Calculated properties

* Sc<sub>2</sub>PdCu<sub>2</sub>, (110) slab, film thickness ~12 Å, plane indexed on the ordered lattice, Ni replacing the outermost Cu atoms: HSE12 calculated E<sub>g</sub> 0.00 eV
* TiNb<sub>3</sub>Mo<sub>4</sub> (space group Pmmm): r²SCAN unit-cell parameter a 3.210 Å, lattice parameter b 4.541 Å, length of lattice vector c 9.028 Å
* VSnS<sub>4</sub> (space group Pmn2<sub>1</sub>), atomically thin sheet, layer count 1: BEEF-vdW average DOS within approximately ±0.2 eV of the Fermi level 0.388 states/eV per atom, spin polarization around the Fermi energy 85.50 %, largest local magnetic moment (spin contribution) 1.039 μ_B
* Ba<sub>6</sub>O<sub>5</sub>F (space group C2/m), Se-on-O substitution (site 2 of 3), 1 in every 15 substituted: r²SCAN average DOS within approximately ±0.4 eV of the Fermi level 0.193 states/eV per atom
* MnFe<sub>2</sub>CoNi<sub>8</sub> (space group P4/mmm), neutral Ni vacancy defect (site 1 of 3), 48 atoms/cell: r²SCAN mean outward relaxation of the nearest neighbours around the defect -0.029 Å, largest host-atom relaxation distance 0.077 Å
* SnGeC<sub>4</sub>Si<sub>2</sub> (space group I-4): GGA-PBEsol Debye temperature Θ<sub>D</sub> from the average sound velocity 763.9 K
* YNb3Fe8 (space group P3m1), neutral N interstitial, 36-atom cell: r2SCAN+rVV10 average DOS within approximately ±0.4 eV of the Fermi level 0.768 states/eV per atom, spin polarization around the Fermi energy 13.55 %, total spin magnetic moment of the cell 49.2 μ_B, largest local magnetic moment (spin contribution) 2.699 μ_B
* V<sub>7</sub>Ge (space group Pm-3), Al-on-Ge substitution, 1 in every 4 substituted: HSE energy of substitution 1.15 eV
* Lu4CS3 (space group Cmmm): r²SCAN average DOS within approximately ±0.4 eV of the Fermi level 0.244 states/eV per atom
* La<sub>4</sub>YSe<sub>5</sub> (001) (space group I4/m), 9.0 Å slab: r2SCAN+SOC calculated E<sub>g</sub> 0.00 eV
* BaAuSn (11-20) (space group P-6m2), 9.8 Å slab: SG4 average DOS within approximately ±0.2 eV of the Fermi level 0.589 states/eV per atom
* Ta<sub>5</sub>VN<sub>10</sub> (space group Amm2): r²SCAN average volume per atom 12.5 Å³ per atom
* SrMg<sub>2</sub>In<sub>6</sub> (space group Immm), neutral In vacancy defect (5-fold site), 36 atoms/cell: r2SCAN-L (remark: doubtful: a label or description may not fit the structure that was computed) average DOS within approximately ±0.4 eV of the Fermi level 0.395 states/eV per atom
* Ca3Bi3As2PSe2S (space group P1): HSE Debye temperature Θ<sub>D</sub> from the average sound velocity 265.7 K
* LiMgInO3 (space group Imm2), (010) surface, 4.3 Å film: MGGAC ionisation energy 5.75 eV
* PbVAsO<sub>6</sub> (space group P312), neutral vanadium self-interstitial, 27 atoms/cell: r2SCANh total spin magnetic moment of the cell 5 μ_B, largest local magnetic moment (spin contribution) 1.851 μ_B